Computed values

corundum (Al2O3), Rh_Al defect, most stable geometry for each charge state | DD-r2SCAN (remark: the supercell may bias an open shell's anisotropy; not checked against measurements) | lowest diagonal component of the elastic dipole tensor in its principal axes, for charge state -1 and a Fermi level at the valence band edge (positive if it swells the crystal) 9.5 eV | elastic dipole tensor, middle principal component, q = -1, E_F at VBM, positive if the defect expands the lattice 17.4 eV | elastic dipole tensor, max. principal value (q = -1, E_F at VBM, > 0 for expansion) 22.8 eV
C [Fd-3m], Cu on C's site, in its lowest form at each charge | DD-r2SCAN | lowest diagonal component of the elastic dipole tensor in its principal axes, for charge state -1 and a Fermi level at the valence band edge (positive if it swells the crystal) 21.7 eV | elastic dipole tensor, middle principal component, q = -1, E_F at VBM, positive if the defect expands the lattice 22.1 eV | elastic dipole tensor, max. principal value (q = -1, E_F at VBM, > 0 for expansion) 37.3 eV
cubic Y2O3 [Ia-3], Si on Y's site, in its lowest form at each charge | r2SCAN meta-GGA (remark: the supercell may bias an open shell's anisotropy; not checked against measurements) | lowest diagonal component of the elastic dipole tensor in its principal axes, for charge state +2 and a Fermi level at the valence band edge (positive if it swells the crystal) -13.2 eV | elastic dipole tensor, middle principal component, q = +2, E_F at VBM, positive if the defect expands the lattice -9.1 eV | elastic dipole tensor, max. principal value (q = +2, E_F at VBM, > 0 for expansion) -6.3 eV
4H-CSi, Be_C defect, most stable geometry for each charge state | r2SCAN meta-GGA (remark: not checked against measurements) | lowest diagonal component of the elastic dipole tensor in its principal axes, for charge state -1 and a Fermi level at the valence band edge (positive if it swells the crystal) 6.6 eV | elastic dipole tensor, middle principal component, q = -1, E_F at VBM, positive if the defect expands the lattice 15.7 eV | elastic dipole tensor, max. principal value (q = -1, E_F at VBM, > 0 for expansion) 19.7 eV